Computed values

dilithium metasilicate (Li₂SiO₃) (Cmc2₁), (100) biaxial strain, ε = -2.4% by DFT-LDA => longest distance from Li to its first shell of neighbours 2.055 Å, strain normal to the (100) plane 1.809 %
ordered W₀.₅Mo₀.₅Ge₀.₅Si₁.₅ (Amm2), under uniaxial strain of -2.25% in the [001] direction by GGA-PBE => lattice constant a 4.622 Å, lattice constant b 4.618 Å, lattice constant c 7.789 Å, density 8.723 g/cm³, mean distance to the nearest neighbour 2.576 Å, shortest distance from W to its first shell of neighbours 2.591 Å
ZrVSb₂Cl₂, 2D sheet by AM05 => density of states within about 0.2 eV of the Fermi level 0.579 states/eV per atom
CuInW₂O₈ (C2/c), [001]–[010] shear strain: +6.75% by GGA-PBE => calculated band gap 0.67 eV